Computed values

Si1 Sn1 in No. 51, -2.4% biaxial strain in the (100) plane; PET-MAD-S 1.6 (machine-learned potential); lowest optical-branch frequency at the BZ center (negative for an imaginary mode): 71.50 1/cm